{"compound": "Rb2Na3ReO6 (rubidium sodium rhenium oxide)", "space_group": "C2/m", "system": "molybdenum on the rhenium site", "method": "r²SCAN with HSE06 band edges", "remark": "further charges may be stable", "ZPL (e⁻ capture at q = 0) [eV]": 1.91, "dFC (electron capture, initial charge state 0) [eV]": 1.26, "avg. phonon energy (e⁻ capture at q = 0) [meV]": 42, "lower bound on the Huang–Rhys factor S for electron capture in charge state 0": 30.2, "classical electron capture barrier ΔEb (initial charge 0) [eV]": 0.08}
{"compound": "SrAl2Se4 (strontium aluminum selenide)", "space_group": "Cccm", "system": "iron on the aluminum site", "method": "r²SCAN+rVV10 with HSE06 band edges", "zero-phonon line (ZPL) for hole capture at q = -1 [eV]": 2.05, "reorganisation energy λ for hole capture by a centre of charge -1 [eV]": 0.35, "⟨ħω⟩ (h⁺ capture, initial q = -1) [meV]": 28, "lower limit of the Huang-Rhys parameter for hole capture at q = -1": 12.6, "classical barrier for nonradiative hole capture in charge state -1 [eV]": 2.04, "photoluminescence peak energy for radiative recombination of a valence-band hole with the defect in charge state -1 [eV]": 1.70}
{"compound": "ZnWO4", "space_group": "P2/c", "system": "W vacancy", "method": "r²SCAN with HSE06 band edges", "remark": "further charges may be stable", "zero-phonon line (ZPL) for hole capture at q = -2 [eV]": 2.30, "reorganisation energy λ for hole capture by a centre of charge -2 [eV]": 1.03, "⟨ħω⟩ (h⁺ capture, initial q = -2) [meV]": 26, "lower limit of the Huang-Rhys parameter for hole capture at q = -2": 40.1, "classical barrier for nonradiative hole capture in charge state -2 [eV]": 0.39, "photoluminescence peak energy for radiative recombination of a valence-band hole with the defect in charge state -2 [eV]": 1.27}
{"compound": "Si2CN4", "space_group": "Aea2", "system": "interstitial tungsten", "method": "hybrid DFT (HSE06)", "ZPL (e⁻ capture at q = +1) [eV]": 3.86, "dFC (electron capture, initial charge state +1) [eV]": 1.32, "avg. phonon energy (e⁻ capture at q = +1) [meV]": 63, "lower bound on the Huang–Rhys factor S for electron capture in charge state +1": 21.1, "classical electron capture barrier ΔEb (initial charge +1) [eV]": 1.22, "emission peak energy for radiative electron capture in charge state +1 [eV]": 2.54}